First-principles data

formula, symmetry, case, functional, remark, result
(110)-oriented Nb1 P1 surface, "I41md, tetragonal", 3.5 Å film, PBEsol, -, avg. NN distance r_NN 2.443 angstrom; film thickness (nucleus to nucleus) 2.762 angstrom; shortest interatomic contact 2.422 angstrom
InAl6P7, Cm, "neutral Al vacancy (site 3 of 6), 42-atom cell", PBE, doubtful, theoretical width of the largest electronic gap close to E_F 0.995 eV
(001)-oriented Co3 Ir2 surface, "Immm, orthorhombic", 12.9 Å film, r2SCAN, -, mean density of states in a window of roughly ±0.2 eV centred on E_F 1.125 states/eV per atom; spin polarisation near the Fermi level -38.56 %; maximum local spin moment 2.081 μB
N2 S1 Zr2, "P63/mmc, hexagonal", "neutral Zr interstitial, 40-atom cell", r2SCAN, -, theoretical energy gap between occupied and unoccupied states 0.000 eV